At the harmonic transition-state theory on rev-vdW-DF2 level, the reaction Ta(N(CH3)2)4(NH)* + H* → Ta(N(CH3)2)3(NH)* + HN(CH3)2* on N-terminated ε-TaN(10-11) (remark: this method missed its lab check on barriers) shows a log10 of the forward rate coefficient in s⁻¹ per surface site at 200 °C, for unit coverages of the reactants of -10.7, a log10 of the forward rate coefficient in s⁻¹ per surface site at 300 °C, for unit coverages of the reactants of -6.6, a log10 of the forward rate coefficient in s⁻¹ per surface site at 400 °C, for unit coverages of the reactants of -3.7 and a base-10 logarithm of the per-site reverse rate constant in s⁻¹ at 300 °C and unit coverages of -16.8.
At the harmonic transition-state theory on rev-vdW-DF2 level, NH₃* → NH₂* + H* on Ru(101̄5) with 2.4 Me-amd per nm² (1.69 nm² cell, Me-amd: N,N'-dimethylacetamidinate) (remark: this method missed its lab check on clean surfaces' barriers) shows a log10 k_f(200 °C) in s⁻¹ of 3.4, a log10 k_f(300 °C) in s⁻¹ of 5.1, a log10 k_f(400 °C) in s⁻¹ of 6.3 and a base-10 logarithm of the per-site reverse rate constant in s⁻¹ at 300 °C and unit coverages of 0.0.
At the harmonic transition-state theory on RPBE//rev-vdW-DF2 level, TaCl₅* scission to TaCl₄* + Cl* on Al-terminated Al₃Ta (110) precovered by 7.2 Cl nm⁻² (A = 1.4 nm²) (remark: the surface itself rearranges; the layer rearranges into a lower form than its reference; the barrier may be far too high, as the path may not begin at the reactant's lowest pose; counts from the reactant's rearranged layer; may include a further rebuilding of the surface; DFT didn't follow the whole path; may be too fast, as any rise to the separated fragments isn't counted; the reactant is unbound in this method, so this means little) shows a log10 k_f(200 °C) in s⁻¹ of -12.4, a log10 k_f(300 °C) in s⁻¹ of -8.1 and a log10 k_f(400 °C) in s⁻¹ of -5.1.
At the harmonic transition-state theory on RPBE//rev-vdW-DF2 level, the reaction H2O* → OH* + H* on Mo(110) precovered with 12.5 CO per nm² (1.12 nm² cell) (remark: the reactant is unbound in this method, so this means little) shows a log10 k_f(200 °C) in s⁻¹ of 8.2, a log10 k_f(300 °C) in s⁻¹ of 9.1 and a log10 k_f(400 °C) in s⁻¹ of 9.8.